Calculated properties

formula  symmetry  case  method  remark  transition level above valence band (+3/-1) [eV]  transition level below conduction band (+3/-1) [eV]
cubic SrTiO3  Pm-3m  interstitial As  r2SCAN with HSE06 band edges  a lower state may be missing; the host's gap is unsure  2.98  0.35